Simulation summary

DFT-r2SCAN predicts that monoclinic Rb2LiTlI4 (space group P2/m, no. 10) has an average volume per atom of 43.2 Å^3/atom.

PET-OMAD-S (machine-learned potential) gives trigonal PbSn2Se3 (space group P-3m1, no. 164) an isotropic shear modulus μ (Hill approximation) of 22.38 GPa, a modulus of elasticity (Hill average) of 58.12 GPa, an elastic tensor component C11 of 77.77 GPa, an elastic tensor component C12 of 25.19 GPa, an elastic tensor component C13 of 41.25 GPa and an elastic tensor component C33 of 61.76 GPa.

DFT-PBEsol predicts that monoclinic In4Al2AsPSb4 (space group C2, no. 5) (remark: without LO-TO splitting) has a highest Γ-point phonon frequency of 337 cm^-1.

MACE-MPA-0 (machine-learned potential) predicts that CoCu2SiSe4 (space group I-42m) (remark: not the ground state) has a formation energy from the elements of -0.24 eV atom⁻¹.

DFT (LDA) predicts that tetragonal Pt3Ni2In (space group P4/mmm, no. 123) (keeping the Pt3Ni2Au lattice) has a magnetic moment of 0.26 μB per atom.

DFT-HSE06 gives triclinic Cu2HgBr2ClI (space group P1, no. 1) a mass per unit volume of 5.231 g/cm³, an average nearest-neighbor distance of 2.464 Å, a lattice constant a of 5.897 Å, a cell length b of 6.005 Å, a c of 7.027 Å and an average bond length from Br to its 3 closest atoms of 2.558 Å.

DFT-HSE06 predicts that orthorhombic ordered Cd0.2Hg0.4Zn0.4Se (space group Imm2, no. 44) has a calculated energy gap of 0.87 eV.

PET-MAD-S 1.6 (machine-learned potential) gives monoclinic Zn2SnTeSe3 (space group Cm, no. 8) an isotropic shear modulus μ (Hill approximation) of 22.84 GPa, a modulus of elasticity (Hill average) of 57.58 GPa, a highest Γ-point phonon frequency of the simulation cell of 222.0 cm^-1, a Zn2SnSe4–Zn2SnTe4 mixing energy (P-42m endmembers as reference) of 7.654 meV/atom, a ν (Hill average) of 0.261 and a longitudinal sound velocity vl (polycrystalline) of 3.636 km s⁻¹.

DFT-r2SCAN predicts that CdAs2 (space group I4122) has an isotropic shear modulus μ (Hill approximation) of 22.02 GPa, a modulus of elasticity (Hill average) of 56.78 GPa, an elastic tensor component C11 of 52.91 GPa, an elastic tensor component C12 of 38.94 GPa, an elastic tensor component C13 of 34.35 GPa and an elastic tensor component C33 of 92.55 GPa.

MS2 predicts that triclinic ordered CoIrSb2Te0.5Se1.5 (space group P1, no. 1) (remark: doubtful: it includes the strain energy of another functional's geometry) has an Ir4Sb4TeSe3–Co4Sb4TeSe3 mixing energy (R3 endmembers as reference) of 3.929 meV/atom.

DFT-HSE06 gives Na2MgH4 (space group I4/mmm) (remark: doubtful) a hole effective mass (harmonic mean over directions) of 0.953 m_0.

DFT-HSE06 predicts that Cd2MnS3 (space group P63mc) (remark: not the ground state) has a highest spin magnetic moment among all atomic sites of 4.529 μ_B.

DFT-PBEsol gives orthorhombic CoIrGe2 (space group Pmc21, no. 26) (remark: without LO-TO splitting) a highest Γ-point phonon frequency of 295 cm^-1.

GW (G₀W₀@r²SCAN) predicts that hexagonal RbScO2 (space group P63/mmc, no. 194) (pressurized to 1.5 GPa) has a calculated minimum direct energy gap of 6.088 eV.

DFT-HSE06 predicts that monoclinic ordered Mg0.25Zn0.75S0.5Se0.5 (space group Pm, no. 6) has a formation energy from the elements of -1.06 eV atom⁻¹.

DFT-r2SCAN predicts that monoclinic CaZn2H3O3F3 (space group Cm, no. 8) has an average bond length from Ca to its 6 closest atoms of 2.291 Å and an average bond length from Zn to its 6 closest atoms of 2.109 Å.

DFT-HSE06 gives rhombohedral ordered Cd0.6Hg0.4S0.2Te0.8 (space group R3m, no. 160) an average volume per atom of 33.3 Å^3/atom.

PET-OMat-S (machine-learned potential) predicts that trigonal IrAl (space group P3m1, no. 156) has an average volume per atom of 14.7 Å^3/atom.

DFT-PBEsol predicts that tetragonal MgBeGeSiAs4 (space group I-4, no. 82) has a formation energy from the elements of -0.18 eV atom⁻¹.

DFT-PBEsol predicts that alpha-Zn2V2O7 has a calculated energy gap of 2.46 eV.

DFT-PBEsol gives monoclinic Pd3Pt3Ag2 (space group C2/m, no. 12) a DOS within ~0.4 eV of EF of 0.990 states/eV per atom, an isotropic shear modulus μ (Hill approximation) of 68.06 GPa, a modulus of elasticity (Hill average) of 184.4 GPa, a highest Γ-point phonon frequency of the simulation cell of 228.8 cm^-1, a ν (Hill average) of 0.354 and a longitudinal sound velocity vl (polycrystalline) of 4.431 km s⁻¹.

DFT-HSE06 gives rhombohedral ordered CdS0.5Se0.25Te0.25 (space group R3m, no. 160) (uniaxial strain ∥ [1-100]: +1.5%) a calculated energy gap of 0.73 eV.

LC-ωPBE predicts that orthorhombic Cs2PdF3Cl (space group Amm2, no. 38) has a frequency of the lowest Γ-point optical mode (negative values denote imaginary frequencies) of 45.39 cm^-1.

DFT-PBEsol gives Nb3MoCN2 (space group Imm2) a K0 of 302 GPa.

DFT-HSE06 gives rhombohedral Ti2V3Pd (space group R-3m, no. 166) (remark: without LO-TO splitting) a highest Γ-point phonon frequency of 368 cm^-1.

DFT-HSE06 gives orthorhombic W2Nb (space group Cmcm, no. 63) (-2.4% (100) biaxial strain) an average volume per atom of 15.9 Å^3/atom.

DFT-PBEsol predicts that VCrIr3Mn3 (space group P-6m2) (+2% uniaxial strain along [11-20]) has a calculated energy gap of 0.00 eV.

OFR2 predicts that Zr2NbIn (space group P4/mmm) has a DOS within ~0.2 eV of EF of 1.005 states/eV per atom and an average band velocity magnitude at EF of 3.456 10⁵ m/s.

DFT-PBEsol predicts that hexagonal Hf2GaC (space group P63/mmc, no. 194) has an elastic tensor component C33 of 266.6 GPa, an elastic tensor component C44 of 104.0 GPa, a ν (Hill average) of 0.207, a longitudinal sound velocity vl (polycrystalline) of 5.074 km s⁻¹, a transverse sound velocity vt of the polycrystalline aggregate of 3.083 km s⁻¹ and a Debye temperature from elastic wave velocities of 403.1 K.

DFT-PBEsol predicts that tetragonal Sr4PBiO (space group I4mm, no. 107) (remark: doubtful) has a mean high-frequency relative permittivity of 8.652 and a mean long-wavelength refractive index of 2.941.

DFT-r2SCAN predicts that monoclinic ordered LiAl0.5Ga0.5I4 (space group C2, no. 5) (uniaxial strain ∥ [001]: -1.5%) has a largest Li–ligand distance in the first coordination shell of 2.789 Å and a mean ε_trans of 0.367 %.

r²SCAN+rVV10 gives monoclinic Co3NCl2I (space group Pm, no. 6) (remark: doubtful: two programs disagree under rVV10) a magnetic moment of 0.71 μB per atom.